Simulation summary

Task: estimate the HSE06+D3(BJ) result for W$_2$VS$_4$Se$_2$ [P3m1] (spins ferromagnetic).
Answer: magnetic moment per atom 0.11 Bohr magnetons per atom

Task: estimate the HSE result for UNiC$_2$ [P4/nmm].
Answer: N(E) within ~0.2 eV of E$_F$ 0.266 states/eV per atom, spin polarisation of the electronic states near the Fermi level 19.49 % and largest on-site spin moment 1.457 μB